Hf1 N2 W1 (space group P$\bar{6}$m2); DFT (PBEsol); energy of formation: -0.89 eV per atom
Cd5 Mg1 Te7 Zn1 (space group Cm); OFR2 (remark: doubtful: it includes the strain energy of another functional's geometry); energy of formation: -0.54 eV per atom
RbLiCl2 (space group P4/nmm); DFT (r2SCAN); energy of formation: -2.15 eV per atom
B1 Ir3 Na1 (space group P6/mmm); hybrid DFT (HSE06); energy of formation: 0.03 eV per atom
ordered TiSiTe$_{0.5}$Se$_{0.5}$ (space group P4mm); DFT (PBEsol); energy of formation: -0.82 eV per atom
Au1 Ca2 O6 Y1 (space group Fm$\bar{3}$m); DFT (r2SCAN); energy of formation: -2.13 eV per atom
Ba1 Bi2 S4 (space group R$\bar{3}$m); r²SCAN+rVV10+SOC; energy of formation: -0.92 eV per atom
Rh7In (space group Fm-3m); PET-OMat-S (machine-learned potential); energy of formation: -0.07 eV per atom
Fe1 Pt5 (space group Cmmm); DFT (PBEsol); energy of formation: -0.14 eV per atom
Co1 Si2 V2 (space group Immm); r²SCAN+rVV10; energy of formation: -0.47 eV per atom
TiTaMo2 (space group F-43m); RPA@r²SCAN; energy of formation: -0.04 eV per atom
Al2 B1 Rh6 (space group Fm$\bar{3}$m); WC (remark: doubtful: it includes the strain energy of another functional's geometry); energy of formation: -0.53 eV per atom